{"formula": "InGaZnO₄ in a low-density amorphous state at 5.53 g/cm³", "case": "O atom (bonded to 3 In and 1 Zn; 3.79 Å from the defect) at an O vacancy holding two H (charge +2; as one H on metal and a hydroxyl; the missing O was bonded to 1 In, 1 Ga and 1 Zn; nearest metals Zn at 1.9 Å, In at 2.1 Å, Ga at 2.7 Å, Zn at 3.4 Å and Zn at 3.4 Å)", "xc": "LAK on r2SCAN geometries", "remark": "such values missed their lab check; a learned potential made the glass", "C_Q(¹⁷O) [MHz]": 2.08}